When a neutral Al-on-Nb antisite in D022 NbAl3 (I4/mmm) (36-atom cell, Nb-rich) is calculated with optB86b-vdW (remark: doubtful: it includes the strain energy of another functional's geometry), the E_form is 3.64 eV.
We ran LDA on Al-site Mo in ScAlO3 perovskite (1 out of 8) (remark: doubtful) and found that its calculated widest DOS gap near the Fermi level E_F is 2.608 eV.
When HgZn2S2Te (Imm2) is calculated with HISS+SOC, the calculated bandgap is 1.32 eV.
We ran r2SCAN on the (010) surface of MgZn4Se4Te (Imm2) (4.1 Å film) and found that its ionization potential (IP) is 5.69 eV.